First-principles data

| compound | symmetry | case | theory | remark | highest zone-center phonon frequency [cm⁻¹] |
|---|---|---|---|---|---|
| full-Heusler TaFe₂Al | - | - | r2SCAN | without LO-TO splitting | 349 |
| Nb₂Ta | C2/m, #12 | uniaxial [100] strain of +1.5% | HSE06 | without LO-TO splitting | 192 |
| In4Al2As3Sb3 | P3m1 | - | MACE-MPA-0 (machine-learned potential) | without LO-TO splitting | 321 |
| ZrAgGa₂ | P4/mmm, #123 | ε_biax = +3% in the (001) plane, all other strains zero | r2SCAN | without LO-TO splitting | 198 |
| MnFeInGa | Pmmm, #47 | - | r2SCAN | without LO-TO splitting | 223 |
| Ta₃Ir₅ | Amm2, #38 | - | HSE06 | without LO-TO splitting | 220 |
| ScZrGa | I4mm | - | HSE06 | without LO-TO splitting | 241 |
| KAgCl₂ | P4̄m2, #115 | - | PBEsol | without LO-TO splitting | 227 |
| Ca2HgSi | Fm-3m | - | r2SCAN | without LO-TO splitting | 186 |
| CuGeAsSe | R3m, #160 | - | PBEsol | without LO-TO splitting | 279 |
| MgZnTe₂ | I4̄2d, #122 | - | r2SCAN | without LO-TO splitting | 260 |
| PtNiGeSi | Pmm2 | at 5 GPa | HSE06 | without LO-TO splitting | 416 |